Calculated properties

- Ti [P63/mmc], Cl migration by the interstitial mechanism: PBEsol on rescaled r²SCAN geometries (remark: not checked against measurements) migration barrier for 3D diffusion without ZPE correction 1.45 eV, migration energy Em for three-dimensional diffusion including r2SCAN ZPE 1.43 eV
- SiTi [Pnma], I interstitial migration, in its equilibrium configuration I kicks out a host Si atom and occupies its site: r²SCAN+rVV10 on rescaled r²SCAN geometries (remark: not checked against measurements; the lowest interstitial has a host atom off its site, which may take a high barrier to reach; in the undisturbed crystal it would dissolve less, bind to vacancies much more strongly and perhaps move faster; the small cell strains the interstitial, raising its energy; the small cell strains the saddle, raising its energy) migration barrier for 3D diffusion without ZPE correction 2.63 eV, migration energy Em for three-dimensional diffusion including r2SCAN ZPE 2.63 eV